Simulation summary

hexagonal MoN2Ti (space group P63/mmc, #194), +2% biaxial strain in the (0001) plane, other dimensions held
functional: GGA-PBEsol
mean distance to the nearest neighbour: 2.162 Å
shortest distance from Ti to its first shell of neighbours: 2.154 Å
longest distance from Ti to its first shell of neighbours: 2.154 Å

rhombohedral Al2BaHfO6 (space group R32, #155)
functional: PW91
calculated smallest direct gap: 3.244 eV